First-principles data

Formula, System, Theory, Remark, Result
Si, "N_Si-Fᵢ associate, charge 0, C1 but nearly Cs symmetry, local vibrational mode: the 2nd highest of 3", RPBE at r2SCAN's lattice, -, harmonic frequency calculated in the 64-atom host supercell with one k-point 659 cm⁻¹
(101) surface of α-cristobalite SiO₂ with 4.9 Q³ silanols/nm², "band of the antisymmetric Si-C stretch of CH3 bonded to Si (mixed with the skeletal bend at Si bonded to two C, Cl and O; rock of CH3 bonded to Si; one mode per cell) at the reacting site after the step O-H* + SiMe3Cl → O-SiMe2Cl* + CH4, 1.6 nm² cell", PBEsol, such values missed their lab check in r2SCAN+rVV10; the product may have lower forms, harmonic frequency ω 803 cm⁻¹